| Formula | Symmetry | measured | Functional | Remark | Zone-center LO phonon frequency [cm^-1] |
|---|---|---|---|---|---|
| rutile zinc(II) fluoride | - | - | HSEsol | the highest of several in any direction | 514 |
| hexagonal cadmium(II) selenide | - | zone-centre LO phonon 213 cm⁻¹ (wurtzite, A1, Raman) | r2SCAN+D4 | the highest of several in any direction | 206 |
| gadolinium orthoferrite (GdFeO₃) | - | - | HSE06 hybrid DFT | the highest of several in any direction | 643 |
| layered lithium cobaltate | R3̄m | - | DFT (PBE) | the highest of several in any direction | 608 |
| rock-salt YbS | Fm-3m | zone-centre LO phonon 276 cm⁻¹ (77 K, IR) | optB86b-vdW | the same as its TO mode, since it is a metal in this method | 232 |
| K2CrO4 | Pnma | - | r2SCAN+rVV10 | the highest of several in any direction | 992 |
| rock-salt TiN | Fm-3m | - | r2SCAN+D4 | the same as its TO mode, since it is a metal in this method | 530 |
| xenotime yttrium(III) phosphate | I4₁/amd | - | PBE+D3 | the highest of several in any direction | 1150 |